orthorhombic Ba2MgP2 (Cmc21, #36) by r2SCAN+SOC (remark: doubtful: it includes the strain energy of another functional's geometry) → E_form -1.20 eV/atom
monoclinic Bi3Sb3Te8 (C2/m, #12) by HSE06 → E_form -0.11 eV/atom
monoclinic SbGaS2Te (Cc, #9) by N12 (remark: doubtful: it includes the strain energy of another functional's geometry) → E_form -0.33 eV/atom
orthorhombic Nb4Pt (Fmmm, #69) by SevenNet-l3i5 (machine-learned potential) → E_form -0.21 eV/atom
Sr4Cu3NiGe2Si2 (Fmm2) by PBEsol → E_form -0.40 eV/atom
Nb9Te4Se2 (C2/m) by r2SCAN+D3(BJ) → E_form -0.51 eV/atom
monoclinic Li3PS3O (Cm, #8) by MACE-MPA-0 (machine-learned potential) → E_form -1.29 eV/atom
cubic VMn2Co (Fm-3m, #225) by MS-PBEl (remark: doubtful: it includes the strain energy of another functional's geometry) → E_form -0.22 eV/atom